Simulation summary

Compound	System	Method	Remark	Result
InGaZnO$_4$ quenched into the amorphous state at 270 K ps⁻¹	In atom (bonded to 5 O at 2.04 to 2.38 Å), defect-free quenched configuration #5	HSE06 on r2SCAN geometries	such values missed their lab check, which had only other elements; a learned potential made the glass	¹¹⁵In C_Q 273 MHz
a-In–Ga–Zn–O with cation ratio In:Ga:Zn = 4:1:1	In atom (bonded to 5 O at 2.04 to 2.33 Å), defect-free quenched configuration #4	LAK on r2SCAN geometries	such values missed their lab check, which had only other elements; a learned potential made the glass	¹¹⁵In C_Q -309 MHz
amorphous In2O3	In atom (bonded to 5 O; 2.54 Å from the defect) at interstitial H (charge +1; as a hydroxyl; nearest metals In at 2.5 Å, In at 2.5 Å, In at 2.7 Å, In at 2.8 Å and In at 2.9 Å)	LAK on r2SCAN geometries	such values missed their lab check, which had only other elements; a learned potential made the glass	¹¹⁵In C_Q -107 MHz
amorphous In-Ga-Zn oxide (In:Ga:Zn = 3:1:1)	In atom (bonded to 6 O at 2.03 to 2.46 Å), defect-free, quenched sample 1	DFT-r2SCAN	such values missed their lab check, which had only other elements; a learned potential made the glass; the sign means little, as η is near 1	¹¹⁵In C_Q -302 MHz; electric field gradient asymmetry parameter 0.90
a-In–Ga–Zn–O with cation ratio In:Ga:Zn = 2:1:2	In atom (bonded to 5 O at 2.08 to 2.16 Å), defect-free quenched configuration #2	r2SCAN with semicore states	such values missed their lab check, which had only other elements; a learned potential made the glass	¹¹⁵In C_Q 124 MHz
amorphous In-Ga-Zn oxide (In:Ga:Zn = 2:1:1)	In atom (bonded to 6 O at 2.14 to 2.34 Å), defect-free, quenched sample 6	LAK on r2SCAN geometries	such values missed their lab check, which had only other elements; a learned potential made the glass	¹¹⁵In C_Q 169 MHz
amorphous indium-gallium oxide (2:1 In:Ga)	In atom (with a share of the trapped electrons; neighbours O at 2.18, 2.18, 2.18 and 2.21 Å; nearest metal In at 2.82 Å; 1.88 Å from the defect) at an O vacancy holding one H (charge -1; as H on metal; the missing O was bonded to 2 In and 1 Ga; nearest metals In at 1.4 Å, In at 1.9 Å, Ga at 2.2 Å, In at 3.4 Å and In at 3.4 Å)	HSE06 on r2SCAN geometries	such values missed their lab check, which had only other elements; a learned potential made the glass; metals trap two of the electrons, and in HSE06 such forms are almost never as stable as charge +1	¹¹⁵In C_Q 294 MHz; electric field gradient asymmetry parameter 0.73
a-In–Ga–Zn–O with cation ratio In:Ga:Zn = 4:2:3	In atom (bonded to 5 O; 2.50 Å from the defect) at an O vacancy holding two H (charge +2; as one H on metal and a hydroxyl; the missing O was bonded to 2 In and 2 Ga; nearest metals Ga at 1.8 Å, Ga at 2.2 Å, In at 2.4 Å, In at 2.5 Å and Zn at 3.5 Å)	HSE06 on r2SCAN geometries	such values missed their lab check, which had only other elements; a learned potential made the glass	¹¹⁵In C_Q -121 MHz
a-In–Ga–Zn–O with cation ratio In:Ga:Zn = 10:1:1	In atom (bonded to 6 O; to 5 O without the defect; 3.64 Å from the defect) at an O vacancy (charge 0; the missing O was bonded to 3 In; nearest metals In at 1.3 Å, In at 1.9 Å, In at 2.5 Å, In at 3.6 Å and In at 3.6 Å)	LAK on r2SCAN geometries	such values missed their lab check, which had only other elements; a learned potential made the glass; includes a lasting rearrangement of the glass	¹¹⁵In C_Q -269 MHz